First-principles data

TASK run on Bi4Sb2S2Te7 (P1), freestanding sheet, 1-layer-thick film (remark: doubtful) finished: CBM depth below vacuum = 4.19 eV
TASK run on potassium lanthanum sulfide (KLaS2) (R-3m), (11-20)-oriented surface, slab thickness = 10.6 Å finished: CBM depth below vacuum = 0.90 eV
DFT (r2SCAN) run on Cd2SnGeAs4 (I-4), (100) surface, 15.1 Å film finished: CBM depth below vacuum = 4.07 eV
DFT-PBEsol run on Li2MgZnN2 (R3m), (11-20)-oriented surface, slab thickness = 3.5 Å finished: CBM depth below vacuum = 2.34 eV